Simulation summary

Crystal	Case	Theory	Remark	Result
bare, unpassivated (110) InP	C atom (bonded to 3 H and O) of intact adsorbed MeOH, θ = 0.68 nm⁻²	r2SCAN+rVV10	-	bond length C-H 1.09 Å; bond length C-O 1.44 Å; height above the adsorbate-free surface's top heavy atom 2.3 Å
hydroxylated α-cristobalite SiO2(101) (single silanols, 4.9 OH/nm²)	C atom (in C2H8HfInO3; bonded to 3 H and In; one of 2 alike) of the adsorbed product of the step Hf-O-H* + InMe3 → Hf-O-InMe2* + CH4 (earlier: HfCl4 binds at O-H and loses Cl as HCl, then H2O replaces the grafted group's Cl with OH, releasing HCl (three times)), θ = 0.61 nm⁻²	r2SCAN+rVV10	the product may have lower forms	bond length C-H 1.09 Å; bond length C-In 2.14 Å; height above the adsorbate-free surface's top heavy atom 2.0 Å
bare amorphous InGaZnO4	C atom (in C4H10Al; bonded to 2 H, C and Al; C-C 1.53 Å, C-Al 1.97 Å) of reacted AlEt3 (split into C4H10Al (on O) and C2H5 (on Ga)), coverage 0.86 per nm²	r2SCAN+rVV10	one small patch, and a learned potential made the glass; other products may be lower	bond length C-H 1.10 Å; height above the adsorbate-free surface's top heavy atom 1.1 Å
gaseous tris(methylcyclopentadienyl)scandium (Sc(MeCp)3)	C atom (bonded to H, 2 C and Sc; C-C 1.41 Å, C-Sc 2.67 Å; one of 6 alike), isolated molecule	r2SCAN+rVV10	-	bond length C-H 1.08 Å
bare, unpassivated (110) GaAs	C atom (in C2H5; bonded to 3 H and C) of reacted ZnEt2 (split into C2H5Zn (on As) and C2H5 (on Ga)), θ = 0.74 nm⁻²	r2SCAN+rVV10	other products may be lower	bond length C-H 1.09 Å; bond length C-C 1.52 Å; height above the adsorbate-free surface's top heavy atom 2.8 Å
β-Si3N4 (0001) facet functionalized with NH2 at 6.0/nm² and NH at 6.0/nm²	C atom (in C8H8O2Ru; bonded to H, 2 C and Ru; C-C 1.43 to 1.51 Å, C-Ru 2.23 Å; one of 2 alike) of the adsorbed product of the step Ru(chd)(CO)3 → Ru(chd)(CO)2* + CO (chd = 1,3-cyclohexadiene), θ = 0.67 nm⁻²	r2SCAN+rVV10	the product may have lower forms	bond length C-H 1.09 Å; height above the adsorbate-free surface's top heavy atom 2.8 Å
bare Si(100) slab with p(2×2) dimer buckling	C atom (bonded to 3 H and Si; one of 3 alike) of intact adsorbed SiHMe3, θ = 0.85 nm⁻²	r2SCAN+rVV10	-	bond length C-H 1.09 Å; bond length C-Si 1.85 Å; height above the adsorbate-free surface's top heavy atom 2.4 Å
gaseous cyclopentadiene (CpH)	C atom (bonded to H and 2 C; C-C 1.35 to 1.46 Å; one of 2 alike), isolated, in vacuum	r2SCAN+rVV10	-	bond length C-H 1.08 Å
bare, unpassivated (110) RuAl	C atom (bonded to H and 2 C, and to Ru of the surface; one of 4 alike) of intact adsorbed benzotriazole, θ = 1.00 nm⁻²	r2SCAN+rVV10	-	bond length C-H 1.09 Å; shortest bond length C-C 1.44 Å; longest bond length C-C 1.45 Å; bond length C-Ru (to the surface) 2.25 Å; height above the adsorbate-free surface's top heavy atom 2.1 Å
bare, unpassivated (10-10) GaN	C atom (in C5H7O2; bonded to 3 H and C; one of 2 alike) of reacted acetylacetone (enol) (split into C5H7O2 (on Ga) and H (on N)), θ = 1.01 nm⁻²	r2SCAN+rVV10	other products may be lower	bond length C-H 1.09 Å; bond length C-C 1.50 Å; height above the adsorbate-free surface's top heavy atom 3.1 Å
gaseous (cyclopentadienyl)tris(dimethylamido)zirconium (ZrCp(NMe2)3)	C atom (bonded to H, 2 C and Zr; one of 5 alike), isolated, in vacuum	r2SCAN+rVV10	-	bond length C-H 1.08 Å; bond length C-C 1.41 Å; bond length C-Zr 2.57 Å
monoclinic zirconia	(H(i) + C(O)) complex, charge state +3, 3-fold coordinated O site, C1 symmetry	PBEsol at r2SCAN's lattice	-	bond length C-H (at the defect) 1.105 Å
pristine monoclinic HfO2(-111)	C atom (bonded to 2 H and C, and to Hf of the surface; one of 2 alike) of intact adsorbed C2H4, θ = 0.76 nm⁻²	r2SCAN+rVV10	-	bond length C-H 1.09 Å; bond length C-C 1.33 Å; bond length C-Hf (to the surface) 2.90 Å; height above the adsorbate-free surface's top heavy atom 1.6 Å
bare CoSi2(111), ending in a Si-Co-Si trilayer	C atom (bonded to H and 2 C; one of 5 alike) of intact adsorbed MgCp2, coverage 0.91 per nm²	r2SCAN+rVV10	partly dissociated, with a bond stretched by over 18%	bond length C-H 1.08 Å; shortest bond length C-C 1.38 Å; longest bond length C-C 1.45 Å; height above the adsorbate-free surface's top heavy atom 2.8 Å
uncovered (0001) face of ruthenium	C atom (bonded to 2 H, C and S) of intact adsorbed BuSH, θ = 0.99 nm⁻²	r2SCAN+rVV10	at best metastable, as a reacted form is lower	bond length C-H 1.09 Å; bond length C-C 1.52 Å; bond length C-S 1.85 Å; height above the adsorbate-free surface's top heavy atom 3.2 Å
uncovered (111) face of iridium	C atom (bonded to 3 H and Al) of intact adsorbed AlMe2(OiPr), θ = 0.98 nm⁻²	r2SCAN+rVV10	partly dissociated, with a bond stretched by over 18%	bond length C-H 1.09 Å; bond length C-Al 1.95 Å; height above the adsorbate-free surface's top heavy atom 3.7 Å